DD-RSH-CAM run on 4H-SiC [P63mc], interstitial W (remark: a lower state may be missing; spin-orbit coupling matters here, and is left out; less sure for a partly filled d or f shell; a charge may not be stable; this method missed its lab check) finished: transition level above valence band (+4/+3) = 0.28 eV, transition level below conduction band (+4/+3) = 3.06 eV
r²SCAN+rVV10 run on a-WO₃ with 4.1 OH/nm² (W native oxide model), reaction O-H* + HfCp2Me2 → O-Hf(C5H5)2Me* + CH4 (HfCp2Me2 = bis(cyclopentadienyl)dimethylhafnium), surface cell area 1.46 nm² (remark: one patch of a glass that a learned potential made) finished: length of the new Hf-O bond in the product = 2.06 Å